{"compound": "Hf", "space_group": "P63/mmc", "system": "Re migration by the vacancy mechanism, on Hf's site, paired with a vacancy of Hf", "method": "r2SCAN meta-GGA", "magnetic moment of Re (in the lowest state) [μB]": 0, "relaxation volume (in the lowest state) [Å³]": -18.4, "shortest Re-Hf distance (in the lowest state) [Å]": 2.78}
{"compound": "amorphous gallium-zinc oxide (1:1 Ga:Zn)", "system": "Zn atom (bonded to 4 O; 2.90 Å from the defect) at an O vacancy holding two H (charge +2; as one H on metal and a hydroxyl; the missing O was bonded to 2 Ga and 1 Zn; nearest metals Ga at 1.5 Å, Zn at 2.4 Å, Ga at 2.5 Å, Zn at 3.1 Å and Zn at 3.3 Å)", "method": "r2SCAN meta-GGA", "remark": "such values missed their lab check; a learned potential made the glass", "quadrupole coupling C_Q of ⁶⁷Zn [MHz]": 21.1, "field-gradient asymmetry η": 0.37}
{"compound": "bromine-passivated Ge(100)-2×1 surface with one bromine atom on each dimer atom", "system": "etch step (*Ge)2(*GeBr)GeBr + HF(g) → (*Ge)2(*GeBr)GeF + HBr(g) (HF replacing Br), in-plane cell area of 1.28 nm²", "method": "r2SCAN+rVV10", "zero-point correction to the activation barrier (from the adsorbed state) [eV]": -0.12, "zero-point correction to the transition-state energy (relative to the separated reactants) [eV]": -0.06, "zero-point correction to the adsorption energy before reaction [eV]": 0.05, "zero-point correction to the reaction energy (from the separated reactants to the separated products) [eV]": -0.05}
{"compound": "gaseous SnCl2(CO)", "system": "name: carbonyldichlorotin", "method": "G0W0@ωB97X-D3(BJ)//ωB97X-D3(BJ)", "binding energy of occupied level 1 (counted from the highest, with levels of like energy grouped) [eV]": 9.9}
{"compound": "In2O3 in the Ia-3 structure with 3.12% substitution of In by Bi (9.5×10²⁰ cm⁻³)", "system": "ordered array of neutral impurities, 6 nearest-neighbor O, pure host's r2SCAN lattice, local symmetry -3, spin-orbit coupling neglected", "method": "r2SCAN meta-GGA", "remark": "not checked against measurements; another form is close in energy, and other methods may prefer it", "band velocity relative to the undoped band's (corrected for the array's band folding, conduction band, at the level that one electron per dopant would reach)": 0.95, "spectral weight kept by the unfolded band (conduction band, at the level that one electron per dopant would reach) [%]": 82, "share of the band on Bi (conduction band, at the level that one electron per dopant would reach) [%]": 2.2, "share of the band on the replaced atom before doping (conduction band, at the level that one electron per dopant would reach) [%]": 1.8}
{"compound": "α-cristobalite SiO2(101) surface with 4.9 single silanol groups per nm²", "system": "surface O atom (bonded to H and Si, and to In of the adsorbate; donating an H bond to O; 0.1 Å below the adsorbate-free surface's top heavy atom) beside the adsorbed product of the step O-InCl2* + Sb(SiMe3)3 → O-InCl(Sb(SiMe3)2)* + SiMe3Cl (earlier: InCl3 monomer binds at O-H and loses Cl as HCl), θ = 0.61 nm⁻²", "method": "HSE06 ΔSCF on r2SCAN+rVV10 geometries", "remark": "its lab check passed, but had no case like this; the product may have lower forms; less sure, as electrons probably drifted into a level that the hole pulls down", "core-level O 1s binding energy (from the vacuum level of the adsorbate-free surface, calibrated to one measured line) [eV]": 539.15, "core-level O 1s binding-energy shift (relative to the substrate's own line) [eV]": 1.19}
{"compound": "decomposition of CH3CHC* into CH2CHC* and H* over Si/Ti-terminated TiSi2(131) in the C54 phase (lattice constants ordered a < b < c)", "method": "harmonic transition-state theory on optB88-vdW//rev-vdW-DF2", "remark": "the same calculation in rev-vdW-DF2 missed its lab check on barriers", "log10 of the forward rate constant in s⁻¹ (200 °C)": 9.8, "log10 of the forward rate constant in s⁻¹ (300 °C)": 10.3, "log10 of the forward rate constant in s⁻¹ (400 °C)": 10.7, "log10 of the backward rate constant in s⁻¹ (300 °C, per site at unit coverages)": 10.3}
{"compound": "Zn-Hf co-doped h-BN-like AlN (16.7% Zn, 16.7% Hf of cation sites), constrained to be planar", "system": "in-plane lattice fixed to that of wurtzite (0001) at -3% biaxial strain, one Al32Zn8Hf8N48 special quasirandom structure", "method": "HSE06 on r2SCAN+rVV10 geometries", "remark": "not checked against measurements", "energy relative to the wurtzite film [meV per formula unit]": 520.4}
{"compound": "elementary step Co(CO)3(NO)* ⟶ Co(CO)3* + NO* on CoSi2(111) (Si termination) precovered with 5.4 CH3/nm²", "system": "A = 1.12 nm²", "method": "r2SCAN+rVV10//rev-vdW-DF2", "remark": "the same calculation in rev-vdW-DF2 missed its lab check on clean surfaces' barriers; the surface itself rearranges; the clean surface's value is doubtful; it binds differently on the clean surface", "energy of the transition state less that on the clean surface, both relative to the gas [eV]": -0.77}
{"compound": "Ti2CN", "space_group": "No. 141", "system": "Ga interstitial (Ga_i), ordered alloy", "method": "RPBE on r2SCAN geometries", "remark": "not checked against measurements; it pushes an atom of N off its site", "solution energy (against bulk Ga) [eV]": 8.39}
{"compound": "polar orthorhombic (Pca21) ZrO2 with Al on 6.25% of the cation sites and H on 3.12% of the anion sites", "system": "fully relaxed, single Zr30Al2O62H2 SQS", "method": "DFT-LDA", "remark": "not checked against measurements", "Hill bulk modulus [GPa]": 208, "Hill shear modulus [GPa]": 101}
{"compound": "hafnium zirconium oxide HfZrO4", "space_group": "No. 7", "system": "Mn at the Hf position (Mn_Hf), polar orthorhombic phase, Hf and Zr in alternate (001) planes, charge -2, spin 5/2, about C1 symmetry, nucleus: O with 1 Zr at 2.04 Å, 1 Hf at 2.06 Å and 1 Mn at 2.09 Å, 2.09 Å from the atom with the most spin", "method": "PBEsol on HSE06 geometries", "isotropic ¹⁷O hyperfine coupling a [MHz]": -6.39, "axial ¹⁷O hyperfine coupling b (A∥ = a + 2b) [MHz]": -0.87, "quadrupole coupling eQVzz/h of ¹⁷O [MHz]": 1.25, "net spin on the atom (in its Voronoi cell) [electrons]": 0.062}
{"compound": "wurtzite AlN", "space_group": "P63mc", "system": "Ga on Al's site next to interstitial H, charge 0, spin 1/2, about Cs symmetry, nucleus: N with 3 Al at 1.88 to 1.92 Å, 1 Ga at 1.95 Å and 1 H at 2.12 Å, 2.12 Å from the atom with the most spin, mean of 2 alike", "method": "HSE06 hybrid DFT", "remark": "this charge is never the stable one", "net p spin on the atom (in its PAW sphere) [electrons]": 0.043}
{"compound": "amorphous In-Ga oxide (In:Ga = 1:1)", "system": "In atom (bonded to 6 O at 2.11 to 2.35 Å), defect-free, quenched sample 6", "method": "LAK on r2SCAN geometries", "remark": "such values missed their lab check, which had only other elements; a learned potential made the glass", "quadrupole coupling C_Q of ¹¹⁵In [MHz]": 264}
{"compound": "adsorbate-free Mo(110)", "system": "band of the bend of CH bonded to two C and two Mo (mixed with the C-C stretch of CH bonded to two C and Mo; the highest in wavenumber of 7 such; one mode per cell) at the reacting site before the step C5H5* + H* → CpH (earlier: CpH dissociates at a bond to H), simulation cell of 1.1 nm²", "method": "rev-vdW-DF2", "remark": "not checked against measurements", "infrared intensity (per cell, field normal to the surface) [km/mol]": 0.0}
{"compound": "Si", "system": "Se-As pair (Se_Si–As_Si), charge 0, spin 1/2, about C3v symmetry, nucleus: Si with 4 Si at 2.34 to 2.36 Å, 5.8 Å from the atom with the most spin, mean of 3 alike", "method": "HSE06 hybrid DFT", "remark": "probably depends on the cell's size; the isotropic part lacks core polarization", "principal ²⁹Si hyperfine value (smallest in size) [MHz]": -17.7, "principal ²⁹Si hyperfine value (middle in size) [MHz]": -17.8, "principal ²⁹Si hyperfine value (largest in size) [MHz]": -18.9}
{"compound": "gaseous LaCp2(SH)", "system": "name: bis(cyclopentadienyl)(sulfanyl)lanthanum", "method": "PBE0-D3(BJ)//ωB97X-D3(BJ)", "remark": "not checked against measurements", "vertical ionization energy [eV]": 8.00, "adiabatic ionization energy [eV]": 7.55, "vertical electron affinity [eV]": 0.51, "adiabatic electron affinity [eV]": 0.63, "anion vertical detachment energy [eV]": 0.65}
{"compound": "gallium aluminum phosphide Ga3AlP4", "space_group": "No. 215", "system": "Li at the Ga position (Li_Ga), ordered alloy", "method": "HSE06 hybrid DFT", "remark": "may be too deep", "emission width at 300 K (electron capture at charge -1) [eV]": 0.35}
{"compound": "monolayer HfSe2 on a polar monolayer of α-In2Se3-type In2Te3", "system": "2×2 on √3×√3 cells, rotated by 30°, the polar layer strained to fit, the polar layer's dipole towards HfSe2, which lies on its fourfold side", "method": "optB86b-vdW", "remark": "not checked against measurements; rough, as the gap is nearly or fully closed", "electrostatic potential step (vacuum above minus below) [V]": 0.395}
{"compound": "O vacancy holding one H in amorphous In-Nb oxide (In:Nb = 5:1)", "system": "In–H–Nb bridge in charge state 0, In–H 1.77 Å, H–Nb 1.96 Å, min. H···O separation 2.17 Å", "method": "r2SCAN meta-GGA", "remark": "a learned potential made the glass", "Bader charge of H [e]": -0.40}
{"compound": "short-circuited Pt(111)/wurtzite AlN(0001)/Pt(111) capacitor", "system": "8 cation planes thick, fcc Pt strained to fit the film, abrupt single-domain model, with 1 N removed and 1 O added for each outermost cation at its top interface, polarized away from the top interface", "method": "r2SCAN+rVV10", "remark": "not checked against measurements; an electrode reconstructed", "out-of-plane zero-field polarization of the structure in the film's middle (counted from the layered hexagonal structure) [μC/cm²]": 136.9, "electric displacement field in the film's middle [μC/cm²]": 138.6, "out-of-plane strain in the film's middle (relative to the bulk at the same in-plane lattice) [%]": 0.0}
{"compound": "gas-phase dissociative ionization e⁻ + TiCpF2 → TiCpF + F⁺ + 2 e⁻", "method": "CCSD(T)//ωB97X-D3(BJ)", "remark": "not checked against measurements", "thermochemical threshold energy at 0 K [eV]": 23.59}
{"compound": "substitutional Al on the Se site in freestanding InSe monolayer", "method": "r2SCAN+rVV10", "remark": "not checked against measurements", "formation energy when neutral (from fcc Al and solid Se) [eV]": 3.54}
{"compound": "zinc-blende InP", "space_group": "F-43m", "system": "Sn on In's site next to a vacancy of P, charge +1, spin 1/2, about Cs symmetry, nucleus: Sn with 3 P at 2.61 Å, part of the defect, 3.85 Å from the atom with the most spin", "method": "r2SCAN on HSE06 geometries", "remark": "this charge is never the stable one; the isotropic part lacks core polarization", "isotropic ¹¹⁹Sn hyperfine coupling a [MHz]": -5554, "axial ¹¹⁹Sn hyperfine coupling b (A∥ = a + 2b) [MHz]": -46.7}